{"formula": "diamond cubic Si", "sg": "Fd-3m", "case": "Pb on Si's site", "xc": "HSE06", "nearest-neighbour Pb–Si distance, charge state 0 [Å]": 2.56, "off-center displacement of Pb (charge state 0) [Å]": 0.04}
{"formula": "4H-SiC", "sg": "P63mc", "case": "Pb on C's site, on the 2b site with 4 Si neighbours at a mean 1.88 Å", "xc": "DD-RSH-CAM", "nearest-neighbour Pb–Si distance, charge state 0 [Å]": 2.32, "off-center displacement of Pb (charge state 0) [Å]": 0.01}